Calculated properties

Task: estimate the DFT-r2SCAN result for the Se_{I} defect in I6 Na2 Tc1 (space group R-3, No. 148) (1 out of 24) (remark: doubtful: it includes the strain energy of another functional's geometry).
Answer: substitution energy 0.30 eV

Q: What does TM give for the C_{N} defect (site 2 of 5) in N8 Ti5 Zr3 (space group F222, No. 22) (1 out of 16) (remark: doubtful: it includes the strain energy of another functional's geometry)?
A: The substitution energy is 1.55 eV.

Q: What does DFT-HSE06 give for the Mn_{V} defect in Au2 Nb2 V1 (space group I4/mmm, No. 139) (1 out of 5)?
A: The substitution energy is 1.76 eV.

Q: What does DFT-r2SCAN give for In substituting for Mg in Mg2Sc2Au3Zn (space group P-4m2) (1 in 8)?
A: The substitution energy is 0.16 eV.

Q: What does DFT-PBEsol give for Al substituting for Zn (site 4 of 7) in CdZn7S8 (space group Pm) (1 in 14)?
A: The substitution energy is 1.01 eV.

Q: What does DFT-r2SCAN give for the Zn_{Al} defect in Al1 As1 In4 P4 (space group I-4m2, No. 119) (1 out of 5)?
A: The substitution energy is 1.41 eV.

Q: What does optB86b-vdW give for the Te_{S} defect (site 1 of 2) in Ga1 O2 P1 S2 (space group P1, No. 1) (1 out of 12) (remark: doubtful: it includes the strain energy of another functional's geometry)?
A: The substitution energy is 1.28 eV.

Task: estimate the DFT-r2SCAN result for Au substituting for Hg in Pd5HgP (space group P4/mmm) (1 in 4).
Answer: substitution energy 0.49 eV

Q: What does DFT-r2SCAN give for the Ge_{B} defect (next to 1 F and 3 O) in B2 Bi1 F1 O4 (space group P3_2, No. 145) (1 out of 6) (remark: doubtful: the cell isn't fully relaxed)?
A: The substitution energy is 4.52 eV.

Q: What does PET-OMAD-S (machine-learned potential) give for Au substituting for Pd (4-fold site) in Pd7BiAs2 (space group Fmmm) (1 in 21) (remark: doubtful)?
A: The substitution energy is 1.13 eV.

Q: What does PET-OMat-S (machine-learned potential) give for the Te_{Br} defect in Au1 Br4 Cl2 Cu1 Rb2 (space group I4/mmm, No. 139) (1 out of 12)?
A: The substitution energy is 1.71 eV.

Task: estimate the DFT-PBEsol result for the Br_{Se} defect in Cd1 Hg1 Se2 (space group I-42d, No. 122) (1 out of 16).
Answer: substitution energy -0.06 eV

Q: What does DFT-r2SCAN give for O substituting for F in PdNF (space group P-1) (1 in 12)?
A: The substitution energy is 2.05 eV.

Task: estimate the optB86b-vdW result for the Sn_{Ta} defect in Mg2 N3 Ta1 (space group C2/m, No. 12) (1 out of 6) (remark: doubtful: it includes the strain energy of another functional's geometry).
Answer: substitution energy 5.56 eV

Task: estimate the DFT (LDA) result for S substituting for Se in Ti3NSe (space group Cmcm) (1 in 6) (remark: doubtful: it includes the strain energy of another functional's geometry).
Answer: substitution energy -1.03 eV

Task: estimate the PET-OMat-S (machine-learned potential) result for Na substituting for Ca (next to 4 Ca and 12 Pt) in Ca3Pt8In (space group Cm) (1 in 9).
Answer: substitution energy 1.45 eV